Crystal & Space group & Case & Theory & Remark & Result \\
\hline
SiH$_3$ on I-precovered Mo(110) (6.2 I/nm²) & - & 1.12 nm² cell & RPBE//rev-vdW-DF2 & the same calculation in rev-vdW-DF2 missed its lab check on clean surfaces; an adsorbed state may be short-lived & E$_{form}$ using SiH$_4$ gas and H$_2$ gas as references 0.01 eV; adsorption energy penalty vs. the clean surface (positive = weaker binding) 1.61 eV \\
α-cristobalite SiO$_2$(101) surface with 4.9 single silanol groups per nm² & - & gain peak (mostly the O-H stretch of weakly hydrogen-bonded OH bonded to Hf and Si) in the infrared difference spectrum (after less before, reacting groups only, field normal to the surface, 20 cm-1 line width) of the step B-O-H* + Hf(NMe2)4 → B-O-Hf(NMe2)3* + HNMe2 (earlier: BCl3 binds at O-H and loses Cl as HCl, then H2O replaces the grafted group's Cl with OH, releasing HCl (twice)), 1.6 nm² cell & r2SCAN+rVV10 & such values missed their lab check in r2SCAN+rVV10; the product may have lower forms & harmonic frequency ω 3583 1/cm \\
clean MgO(100) & - & etch step SOCl2(g) → Cl (on 1 Mg) + SOCl (on 2 Mg and 1 O), with the surface's Mg-O parted (SOCl2 breaking its S-Cl bond), 1.41 nm² cell & transition-state theory on HSE06-D3(BJ)//r2SCAN+rVV10 & not checked against measurements; a lower path may exist & common logarithm of the rate in s⁻¹ per empty site for crossing the barrier from the gas at 1 Torr and 250 °C 1.2; common logarithm of the rate in s⁻¹ per empty site for crossing the barrier from the gas at 1 Torr and 600 °C 1.1; log10 of the rate constant in s⁻¹ for reaction from the adsorbed state at 25 °C -0.4; log10 of the rate constant in s⁻¹ for reaction from the adsorbed state at 250 °C 5.0; log10 of the rate constant in s⁻¹ for reaction from the adsorbed state at 600 °C 7.9 \\
zinc-blende GeSi & - & Sn-vacancy pair ($\mathrm{Sn_{Ge}}$–$\mathrm{Vac_{Si}}$), an ordered alloy, charge +1, spin 1/2, about Cs symmetry, nucleus: Ge with 3 Si at 2.40 to 2.44 Å, 3.86 Å from the atom with the most spin, mean of 2 alike & DD-PBE0 on HSE06 geometries & sensitive to the k-mesh & local spin population from Voronoi analysis 0.060 electrons \\
Cu on the Al site at the coincidence interface between RuAl(110) and Si-terminated 3C-SiC(111) & - & one solute atom per 1.64 nm², matched at 13:20 surface cells, rotated by 16.1°, SiC strained by 0.8% and -1.3% & RPBE & the same calculation in r2SCAN missed its lab check; an idealized interface, with no sites tried inside the SiC & Rice-Wang ΔW$_{sep}$ per solute, solute retained on the cleaved RuAl surface (< 0 embrittling) 0.54 eV \\
bare (0001)-oriented Ru & - & band of the W-Cl stretch of Cl bonded to W (one mode per cell) at the reacting site before the step WCl4* → WCl3* + Cl* (earlier: WCl5 dissociates at its bond to Cl), 1.0 nm² cell & r2SCAN+rVV10 & not checked against measurements; other bonds also changed, which the equation doesn't show & out-of-plane IR intensity per cell 28 km/mol \\
non-crystalline In-Ga oxide of metal composition In:Ga = 1:2 & - & O vacancy holding one H (charge 0; as H on metal; the missing O was bonded to 4 In; nearest metals In at 2.0 Å, In at 2.3 Å, In at 2.4 Å, Ga at 3.4 Å and Ga at 3.6 Å) & LAK on r2SCAN geometries & not checked against measurements; a learned potential made the glass; it may ionize in a larger cell; this form is never the stable one in HSE06 & square root of the second central moment of the full EPR spectrum due to In, Ga and H hyperfine interactions 334.4 mT; residual In, Ga and H hyperfine-induced ESR width without the dominant nucleus (SD of the full spectrum about its centre) 62.5 mT; participation ratio P of the spin distribution (~180-atom cell, whole cell = 1) 0.132 \\
monoclinic HfO$_2$ & - & Zr-vacancy pair ($\mathrm{Zr_{Hf}}$–$\mathrm{Vac_{O}}$), charge -2, on the O site with 4 Hf at 2.14 to 2.25 Å & r2SCAN & such values missed their lab check, which had only other elements; the ground state's spin is unsure; the frozen core may make Hf's shifts 10 to 20% too large & initial-state Hf 4f core-level binding-energy shift relative to the perfect crystal (single atom 2.5 Å from the defect center, lower value of the 2 inequivalent sites at that distance) -1.11 eV; Hf 4f BE(defective) − BE(pristine), initial state only, single atom, higher-valued of 2 kinds of site at 2.5 Å from the defect centre -1.00 eV; initial-state shift in Hf 4f core-electron binding energy (ΔCEBE) from its perfect-crystal value, for a single atom 2.6 Å from the defect center -0.70 eV; initial-state shift in Hf 4f core-electron binding energy (ΔCEBE) from its perfect-crystal value, for a single atom 3.8 Å from the defect center -0.46 eV; initial-state shift in Hf 4f core-electron binding energy (ΔCEBE) from its perfect-crystal value, for a single atom 4.3 Å from the defect center -0.51 eV \\
atomic iodine on Ir(111) at a preadsorbed hfac coverage of 1.9 nm⁻² & - & 1.61 nm² cell, hfac: hexafluoroacetylacetonate & optB88-vdW//rev-vdW-DF2 & the same calculation in rev-vdW-DF2 missed its lab check on clean surfaces & adsorption energy E$_{ads}$ (negative = bound) -2.99 eV \\
TaN & P-62m & Sn migration by the vacancy mechanism, on Ta's site, paired with a vacancy of Ta & RPBE on r2SCAN geometries & the same calculation in r2SCAN missed its lab check; may not be converged with the cell's size & activation energy of diffusion at a fixed vacancy concentration 4.58 eV \\
molecular N$_2$ at an interstitial site in a-In-Ga-O (In:Ga atomic ratio 1:5) & - & mean over sites beside voids & HSE06 (relaxed in HSE06) + transition-state theory with r2SCAN prefactors & a learned potential made the glass; not checked against measurements; a lower hop is often missed; one hop doesn't show how mobile it is & log10 rate of the lowest-barrier N$_2$ diffusion hop, in s⁻¹, charge state 0, T = 100 °C -14.9; log10 rate of the lowest-barrier N$_2$ diffusion hop, in s⁻¹, charge state 0, T = 250 °C -7.2; log10 rate of the lowest-barrier N$_2$ diffusion hop, in s⁻¹, charge state 0, T = 400 °C -2.9 \\
Pca2_1 Hf$_{0.5}$Zr$_{0.5}$O$_2$ (101) slab in vacuum (8 cation layers) & - & polar axis c, Hf and Zr in alternate planes, 1×2 cell, with 3 × (OH⁻ added on the positive face and H⁺ added on the negative face) per 74 Å² cell & PBEsol on r2SCAN+rVV10 geometries & not checked against measurements; sensitive to the arrangement of H & vacuum level of the positively polarized surface relative to the negatively polarized surface 1.00 eV \\
non-crystalline In-Zn oxide of metal composition In:Zn = 1:3 & - & H atom (neighbours Zn at 1.75 Å (which has 3 O), Zn at 1.78 Å (3 O), Zn at 2.18 Å (3 O); nearest O at 2.90 and 2.92 Å) at an O vacancy holding one H (charge +1; as H on metal; the missing O was bonded to 4 Zn; nearest metals Zn at 1.9 Å, Zn at 2.0 Å, Zn at 2.1 Å, Zn at 2.7 Å and Zn at 3.4 Å) & r2SCAN & such values missed their lab check, which had only other elements; a learned potential made the glass; the sign means little, as η is near 1 & ²H NMR quadrupolar coupling parameter C_Q 0.032 MHz; η$_Q$ 0.91 \\
H$_2$ adsorbed on Al-terminated Al$_3$Ta(110) precovered with 10.0 C per nm² & - & 1.4 nm² cell & rev-vdW-DF2 & this method missed its lab check on clean surfaces; the surface itself rearranges; the layer rearranges into a lower form than its reference; may include a further rebuilding of the surface & adsorption energy E$_{ads}$ (negative = bound) -0.05 eV; adsorption energy penalty vs. the clean surface (positive = weaker binding) 0.01 eV \\
Si & - & Bi-Bi pair ($\mathrm{Bi_{Si}}$–$\mathrm{Bi_{Si}}$), net spin 1 μB at charge +1 and 0 μB at charge 0 & HSE06 & one charge is never the lowest (negative U); it has rearranged away from the named sites; the pair isn't bound at some charges; one vibration describes it poorly; such values missed their lab check & Huang–Rhys factor for lattice relaxation after the charge-state change 0 → +1, evaluated in charge state +1 53; effective vibrational energy ħΩ of the charge +1 state along the +1/0 configuration coordinate 7 meV; effective vibrational energy ħΩ of the charge 0 state along the +1/0 configuration coordinate 8 meV; emission FWHM at 0 K for hole capture in charge state 0 0.09 eV \\
abstraction reaction In(CH$_3$)$_3$ + NH$_2$ → In(CH$_2$)(CH$_3$)$_2$ + NH$_3$ in the gas phase & - & - & ωB97X-D3(BJ) & - & length of the first reactant's carbon–hydrogen bond undergoing reaction 1.10 Å; Mayer bond order (MBO) of the reactive C–H bond in the first reactant 0.95; In partial charge in the first reactant (Hirshfeld scheme) 0.60 e; Hirshfeld charge of the reaction-site C atom in the first reactant -0.31 e \\